{"formula": "amorphous InGaZnO_x (In/Ga/Zn molar ratio 3/1/1)", "case": "Ga atom (bonded to 4 O; 3.11 Å from the defect) at an O vacancy (charge +2; the missing O was bonded to 2 In and 2 Zn; nearest metals Zn at 2.2 Å, Zn at 2.7 Å, In at 2.9 Å, Ga at 3.1 Å and Ga at 3.1 Å)", "xc": "r2SCAN meta-GGA", "remark": "such values missed their lab check; a learned potential made the glass; the sign means little, as η is near 1", "quadrupole coupling C_Q of ⁷¹Ga [MHz]": 15.5, "field-gradient asymmetry η": 0.90}
{"formula": "fluorine-terminated (0001) surface of α-quartz SiO₂ (9.7 F atoms per nm²)", "case": "etch step (*O)2SiF2 + HF(g) → (*O)SiF3 + *OH (HF breaking the Si-O back bond), 1.44 nm² cell", "xc": "HSE06-D3(BJ)//r2SCAN+rVV10 with a CCSD(T) cluster correction", "remark": "r2SCAN+rVV10 missed its lab check on barriers", "activation barrier (from the adsorbed state) [eV]": 1.37, "transition-state energy (relative to the separated reactants) [eV]": 1.13, "reverse barrier [eV]": 1.10}
{"formula": "Si0.5Ge0.5(100)-(2×1), with one H on each dimer atom", "case": "reaction Si-H* + TiCl4 → Si-TiCl3* + HCl (ligand exchange on a hydrogen-ended surface), 1.22 nm² cell", "xc": "HSE06-D3(BJ)//r2SCAN+rVV10 with a ωB97M-V cluster correction", "remark": "not checked against measurements; one random arrangement of the alloy", "activation barrier (from the adsorbed state) [eV]": 1.66, "transition-state energy (relative to the separated reactants) [eV]": 1.09, "reverse barrier (from the adsorbed products) [eV]": 0.50, "overall barrier (largest rise from any state to a later one, desorption included) [eV]": 1.66}
{"formula": "SiCl₃(ads) → SiCl₂(ads) + Cl(ads) on Si-terminated NiSi₂(111)", "xc": "harmonic transition-state theory on RPBE//rev-vdW-DF2", "log10 of the forward rate constant in s⁻¹ (200 °C)": 1.4, "log10 of the forward rate constant in s⁻¹ (300 °C)": 3.3, "log10 of the forward rate constant in s⁻¹ (400 °C)": 4.7, "log10 of the backward rate constant in s⁻¹ (300 °C, per site at unit coverages)": 3.1}